Q: What does HSE06 give for a Nb atom occupying a Ta lattice site (Nb_Ta) in TaCu2 [P6/mmm] (sublattice concentration 1/12)?
A: The N(E) within ~0.4 eV of E_F is 0.245 states/eV per atom.